We ran r2SCAN on cubic MgGa12 (Im-3) and found that its DOS at the Fermi level is 0.30 per eV per atom.
When tetragonal Sc9ZrIn2 (P4/mmm) is calculated with r2SCAN, the DOS at the Fermi level is 0.78 per eV per atom.
When orthorhombic LaAu5Ge2 (Immm) is calculated with r2SCAN, the DOS at the Fermi level is 0.34 per eV per atom.
When tetragonal Sr2Cu4AlGe3 (P-4m2) is calculated with r2SCAN, the DOS at the Fermi level is 0.41 per eV per atom.
When tetragonal Zr6PdZn (I4/mmm) is calculated with r2SCAN, the DOS at the Fermi level is 0.59 per eV per atom.
When orthorhombic BaAuGe2 (Cmcm) is calculated with r2SCAN, the DOS at the Fermi level is 0.26 per eV per atom.
When tetragonal RhPdGa2 (P4/mmm) is calculated with r2SCAN, the DOS at the Fermi level is 0.37 per eV per atom.
We ran r2SCAN on tetragonal LaYMg2 (P4/mmm) and found that its DOS at the Fermi level is 0.87 per eV per atom.
We ran r2SCAN on tetragonal MgZr6In (P4/mmm) and found that its DOS at the Fermi level is 0.92 per eV per atom.
We ran r2SCAN on monoclinic YAuSi2 (P2_1/m) and found that its DOS at the Fermi level is 0.16 per eV per atom.
When orthorhombic NbPtZn (Immm) is calculated with r2SCAN, the DOS at the Fermi level is 0.34 per eV per atom.
When hexagonal Sr2ZnGeSi2 (P6_3/mmc) is calculated with r2SCAN, the DOS at the Fermi level is 0.33 per eV per atom.
We ran r2SCAN on Pd4Au3Sb2 (C2/m) and found that its DOS at the Fermi level is 0.29 per eV per atom.
When orthorhombic VNiPt (Pmmm) is calculated with r2SCAN, the DOS at the Fermi level is 0.75 per eV per atom.
We ran r2SCAN on monoclinic Ti4ZnSn (C2/m) and found that its DOS at the Fermi level is 0.49 per eV per atom.
We ran r2SCAN on BaPtAuSn2 (P4/nmm) and found that its DOS at the Fermi level is 0.46 per eV per atom.
When hexagonal Sc2IrGa3 (P6_3/mmc) is calculated with r2SCAN, the DOS at the Fermi level is 0.16 per eV per atom.
We ran r2SCAN on trigonal YCu2AgP2 (P-3m1) and found that its DOS at the Fermi level is 0.085 per eV per atom.
When Ta5Rh (C2/m) is calculated with r2SCAN, the DOS at the Fermi level is 0.55 per eV per atom.
When hexagonal YZrNi4Ga2 (P-6m2) is calculated with r2SCAN, the DOS at the Fermi level is 0.68 per eV per atom.
We ran r2SCAN on Ta5CrMn4 (P4/mmm) and found that its DOS at the Fermi level is 0.32 per eV per atom.
When monoclinic Pt5Ge (C2/m) is calculated with r2SCAN, the DOS at the Fermi level is 0.66 per eV per atom.
When monoclinic Sc2Ag8Zn (C2/m) is calculated with r2SCAN, the DOS at the Fermi level is 0.39 per eV per atom.
When orthorhombic Fe3Rh3Pt2 (Pmmm) is calculated with r2SCAN, the DOS at the Fermi level is 0.65 per eV per atom.